First-principles data

[r2SCAN] Zr2SeS2 (C2/m, No. 12): spin polarization of the current (negative for minority spin) = 0.0 %
[r2SCAN] Ru2LiSi (Fm-3m, No. 225): spin polarization of the current (negative for minority spin) = 0.0 %, minimum plasma frequency over all directions = 8.69 eV, intraband plasma frequency maximised over crystal directions = 8.69 eV, resistivity scaling figure of merit ρ_0 × λ = 4.3 10⁻¹⁶ Ω m², ρλ figure of merit along the optimum axis = 4.3 10⁻¹⁶ Ω m², resistivity scaling figure of merit ρ_0 × λ (worst axis) = 4.3 10⁻¹⁶ Ω m²
[r2SCAN] In2YLi (Fm-3m, No. 225): spin polarization of the current (negative for minority spin) = 0.0 %
[r2SCAN] Y2Ru (Pnma): spin polarization of the current (negative for minority spin) = 0.0 %, minimum plasma frequency over all directions = 1.26 eV, intraband plasma frequency maximised over crystal directions = 1.82 eV, resistivity scaling figure of merit ρ_0 × λ = 55.4 10⁻¹⁶ Ω m², ρλ figure of merit along the optimum axis = 44.2 10⁻¹⁶ Ω m², resistivity scaling figure of merit ρ_0 × λ (worst axis) = 86.6 10⁻¹⁶ Ω m²
[r2SCAN] Pt2MnMo (P4/mmm, No. 123): spin polarization of the current (negative for minority spin) = 0.0 %, minimum plasma frequency over all directions = 2.02 eV, intraband plasma frequency maximised over crystal directions = 3.47 eV, resistivity scaling figure of merit ρ_0 × λ = 22.0 10⁻¹⁶ Ω m², ρλ figure of merit along the optimum axis = 17.3 10⁻¹⁶ Ω m², resistivity scaling figure of merit ρ_0 × λ (worst axis) = 48.3 10⁻¹⁶ Ω m²
[r2SCAN] Th3Pt5 (P-62m): spin polarization of the current (negative for minority spin) = 0.0 %, minimum plasma frequency over all directions = 2.65 eV, intraband plasma frequency maximised over crystal directions = 4.60 eV, resistivity scaling figure of merit ρ_0 × λ = 20.8 10⁻¹⁶ Ω m², ρλ figure of merit along the optimum axis = 11.9 10⁻¹⁶ Ω m², resistivity scaling figure of merit ρ_0 × λ (worst axis) = 33.1 10⁻¹⁶ Ω m²
[r²SCAN+rVV10] Al4PtLaGe2 (R-3m, No. 166): spin polarization of the current (negative for minority spin) = 0.0 %, Fermi velocity (RMS average) = 7.04 10⁵ m/s, minimum plasma frequency over all directions = 2.37 eV, resistivity scaling figure of merit ρ_0 × λ = 31.0 10⁻¹⁶ Ω m², ρλ figure of merit along the optimum axis = 24.6 10⁻¹⁶ Ω m², resistivity scaling figure of merit ρ_0 × λ (worst axis) = 64.5 10⁻¹⁶ Ω m²
[r²SCAN+rVV10] Sr3GeN (Pnma, No. 62): spin polarization of the current (negative for minority spin) = 0.0 %, Fermi velocity (RMS average) = 5.19 10⁵ m/s, minimum plasma frequency over all directions = 0.32 eV, resistivity scaling figure of merit ρ_0 × λ = 58.2 10⁻¹⁶ Ω m², ρλ figure of merit along the optimum axis = 21.1 10⁻¹⁶ Ω m², maximum plasma frequency = 4.16 eV
[r2SCAN] PaP3 (C2/m, No. 12): spin polarization of the current (negative for minority spin) = 0.0 %, minimum plasma frequency over all directions = 1.71 eV, intraband plasma frequency maximised over crystal directions = 3.37 eV, resistivity scaling figure of merit ρ_0 × λ = 24.0 10⁻¹⁶ Ω m², ρλ figure of merit along the optimum axis = 13.8 10⁻¹⁶ Ω m², resistivity scaling figure of merit ρ_0 × λ (worst axis) = 46.2 10⁻¹⁶ Ω m²
[r2SCAN] Sn5Nb3Cs2I (R-3m, No. 166): spin polarization of the current (negative for minority spin) = 0.0 %, intraband plasma frequency maximised over crystal directions = 3.90 eV, resistivity scaling figure of merit ρ_0 × λ = 31.1 10⁻¹⁶ Ω m², ρλ figure of merit along the optimum axis = 20.7 10⁻¹⁶ Ω m², Fermi velocity (RMS average) = 6.20 10⁵ m/s
[r2SCAN] Au3Pd5Th6 (R3, No. 146): spin polarization of the current (negative for minority spin) = 0.0 %, minimum plasma frequency over all directions = 1.79 eV, intraband plasma frequency maximised over crystal directions = 2.19 eV, resistivity scaling figure of merit ρ_0 × λ = 30.0 10⁻¹⁶ Ω m², ρλ figure of merit along the optimum axis = 24.4 10⁻¹⁶ Ω m², resistivity scaling figure of merit ρ_0 × λ (worst axis) = 33.8 10⁻¹⁶ Ω m²
[r²SCAN+rVV10] NiAlSi2 (P3m1): spin polarization of the current (negative for minority spin) = 0.0 %, Fermi velocity (RMS average) = 6.37 10⁵ m/s, resistivity scaling figure of merit ρ_0 × λ = 19.5 10⁻¹⁶ Ω m², ρλ figure of merit along the optimum axis = 13.0 10⁻¹⁶ Ω m², intraband plasma frequency maximised over crystal directions = 5.06 eV